DFT results

the transition state of the gas-phase protolysis Pt(acac)2 + H2O2 → Pt(acac)(OOH) + Hacac (singlet path; Hacac: acetylacetone (enol), acac: acetylacetonate) was studied in ωB97X-D3(BJ), where its breaking platinum–oxygen bond distance equals 2.00 Å, its bond order (Mayer) of the Pt–O bond undergoing cleavage equals 0.59, its breaking hydrogen–oxygen bond distance equals 1.13 Å, its bond order (Mayer) of the H–O bond undergoing cleavage equals 0.63, its length of the developing platinum–oxygen bond equals 2.02 Å and its BO_Mayer(Pt–O) of the forming bond equals 0.62. Within ωB97X-D3(BJ), the O-atom transfer Pt(PF3)3(g) + N2O(g) → PtO(PF3)3(g) + N2(g) (remark: a species has a lower, rearranged form; a species is a high-lying triplet, not what would really form) is found to have a length of the newly formed Pt–O bond in the first product of 1.95 Å, a Mayer bond order of the first product's new platinum–oxygen bond of 0.98 and a Hirshfeld charge q(Pt) in the first product of 0.12 e.